Simulation summary

Cd4HgSe2Te3 (R3m), +3.6% uniaxial strain parallel to [11-20]
functional: Stillinger-Weber (force field)
elastic strain energy: 7.184 meV atom⁻¹
uniaxial normal stress (compression negative): 2.032 GPa